Calculated properties

crystal, space group, case, functional, remark, result
In3GaSe6, "R3, No. 146", -, HSE06, -, density of states within about 0.2 eV of the Fermi energy 0.067 states/eV per atom
CoMo3, "Immm, No. 71", "+1% uniaxial strain along [001], other dimensions held", GGA-PBEsol, -, minimum optical phonon frequency ω_min at the Γ point (imaginary modes negative) 122.5 cm⁻¹
TiVC, "Cm, No. 8", -, GGA-PBEsol, -, Debye temperature from elastic wave velocities 629.1 K
PtAl6Ge2, "P-62m, No. 189", -, GGA-PBEsol, -, E_form -0.29 eV per atom
W2ZrMoS8, "P3m1, No. 156", -, rVV10, -, E_form -1.00 eV per atom
HfTiNi6, P-6m2, -, r²SCAN, doubtful, ρ_ph(300 K) in the ab plane 25.31 micro-ohm cm; phonon-limited resistivity along the c axis at 300 K 17.83 micro-ohm cm; electron-phonon coupling constant λ 0.122; electron mean free path (EMFP) at 300 K 41.32 nm
VTaNb, "P3m1, No. 156", on the lattice of TiTaNb, r²SCAN, -, calculated VBM–CBM gap 0.00 eV
InB3Sb2As2, "Amm2, No. 38", -, HSE06, -, atomic volume 19.2 A^3/atom
Al, "Cmcm, No. 63", -, LDA, -, density of states within about 0.2 eV of the Fermi energy 0.387 states/eV per atom; ⟨v_F⟩ 12.84 10⁵ m/s
CrGaNbVO8, "Cm, No. 8", -, B3PW91, -, calculated VBM–CBM gap 4.19 eV
full-Heusler ZrRu2Sn, -, -, GGA-PBEsol, -, atomic volume 16.4 A^3/atom
Mg2PtCu, "Cmmm, No. 65", on the lattice of Mg2PtPd, GGA-PBEsol, doubtful, ⟨v_F⟩ 8.322 10⁵ m/s
Al3BP3As, "Pmm2, No. 25", -, r²SCAN+D3(BJ)-ATM, doubtful, direction-averaged optical dielectric constant 8.527; directionally averaged long-wavelength refractive index 2.920
Zr3Ir2NiZnAl2, "Amm2, No. 38", -, HSE06, -, density of states within about 0.2 eV of the Fermi energy 0.446 states/eV per atom
CdP2, "P6_3/mmc, No. 194", -, MACE-MPA-0 (machine-learned potential), doubtful: it relaxed to a cell whose proportions differ from the given one's by over 8%, E_form 0.05 eV per atom
Zr2Ti2PbSn, "I4mm, No. 107", -, WC, -, density of states within about 0.2 eV of the Fermi energy 1.150 states/eV per atom